| formula | symmetry | functional | net magnetic moment μ [μB/atom] |
|---|---|---|---|
| MgPtO3 | R3c | DFT-r2SCAN | 0.00 |